Computed values

At the MEAM (force field) level, CoMn (#166) shows a V/N of 11.6 Å3/atom.

According to optPBE-vdW, NbVRh4Sn2 (#65) (remark: not the ground state) has a V/N of 16.1 Å3/atom.